Ba₇Sb₄O(001) surface (C2/m), 9.7 Å thin film | PBEsol | surface energy σ: 0.41 J/m²
CaSc₂Zn₉(100) surface (C2/m), 8.5 Å thin film | r2SCAN | surface energy σ: 1.28 J/m²